Computed values

PET-MAD-S 1.6 (machine-learned potential) predicts that tetragonal BaAuIn₃ (I4mm) ((110)-plane biaxial strain: -2%) has a lowest optical phonon at the zone centre (negative if imaginary) of 47.33 cm⁻¹.
SOGGA predicts that γ-lithium metaborate has a highest zone-centre vibration of the computed cell of 961.1 cm⁻¹.
DFT-PBEsol gives Al2B6N5P3 (P3m1) (-3% biaxial strain in the (0001) plane) (remark: without LO-TO splitting) a highest zone-center phonon frequency of 1061 cm⁻¹.
PET-OMat-S (machine-learned potential) gives Co4GaSn3 (Pmmm) a shear modulus (Hill average) of 26.34 GPa, a Young's modulus (Hill average) of 73.93 GPa, a highest zone-centre vibration of the computed cell of 223.1 cm⁻¹, a Poisson's ratio (Hill average) of 0.404, a longitudinal speed of sound in a polycrystal of 4.194 km/s and a transverse speed of sound in a polycrystal of 1.686 km/s.
DFT (LDA) gives orthorhombic Co₂MnNiB₂ (Fmm2) a calculated band gap of 0.00 eV.
DFT-HSE06 gives rhombohedral PbSn (R3̄m) (under uniaxial strain of -1% in the [11̄00] direction) a density of states within about 0.2 eV of the Fermi level of 0.131 states/eV per atom, an energy relative to the unstrained cell of 0.425 meV/atom and a uniaxial stress, positive in tension of -0.394 GPa.
DFT-PBEsol gives Al3PAsSb (C2221) (at 1.5 GPa) a volume of 23.4 Å³ per atom.
SevenNet-l3i5 (machine-learned potential) predicts that hexagonal BaMgBO₃F (P6̄) has a formation energy of -2.98 eV per atom.
SCAN+rVV10 gives monoclinic Au₂HgSiS₃Te (Cm) ((001)-plane biaxial strain: +2.25%) (remark: doubtful: the gap is so narrow that the bands may be crossed or inverted) a calculated band gap of 0.10 eV.
DFT-HSE06 gives hexagonal Sc₃Cu₂Zn₃ (P6̄2m) (cell parameters taken from Sc₃Pd₂Zn₃) a calculated band gap of 0.00 eV.
rSCAN gives orthorhombic Pt₂AuZn (Pmm2) a density of states within about 0.2 eV of the Fermi level of 0.370 states/eV per atom and a mean Fermi velocity of 7.067 10⁵ m/s.
MACE-MPA-0 (machine-learned potential) gives Lu2Si2O7 (C2/m) a formation energy of -3.46 eV per atom.
AM05 predicts that orthorhombic KNaMgZnP₂ (Pmm2) has a volume of 22.0 Å³ per atom.
r2SCAN+D3(BJ) gives Ga2AlP2As (P3m1) (+1.2% biaxial strain in the (0001) plane) a calculated band gap of 1.71 eV.
DFT-HSE06 predicts that orthorhombic gadolinium scandium oxide has a lowest optical phonon at the zone centre (negative if imaginary) of 84.70 cm⁻¹.
PET-OMAD-S (machine-learned potential) gives orthorhombic Sr₂PdPtPb₆ (Amm2) (remark: without LO-TO splitting) a highest zone-center phonon frequency of 162 cm⁻¹.
DFT-HSE06 predicts that Cd2Zn3S2Se3 (R3m) (+2% biaxial strain in the (11-20) plane) has a calculated band gap of 1.53 eV.
DFT-r2SCAN predicts that HfTa2C2 (Immm) has a volume of 13.7 Å³ per atom.
WC gives trigonal VMoC (P31m) a formation energy of -0.39 eV per atom.
HSE06+D3 predicts that orthorhombic monochlorogermane (GeH₃Cl) (Cmc2₁) (external pressure of 3 GPa) (remark: without LO-TO splitting) has a highest zone-center phonon frequency of 2270 cm⁻¹.
vdW-DF-cx predicts that In5GaAsPSb4 (Cm) (+0.5% uniaxial strain along [100]) has a calculated band gap of 0.00 eV.
r2SCANh gives TlAsF6 (R-3) (+3% biaxial strain in the (11-20) plane, other dimensions held) a calculated smallest direct gap of 6.517 eV.
BLYP gives Ba2SrW2O9 (R-3m) a volume of 14.8 Å³ per atom.
DFT-HSE06 gives tetragonal Lu₂PdAg (P4/mmm) (under uniaxial strain of +0.5% in the [110] direction) a volume of 21.7 Å³ per atom.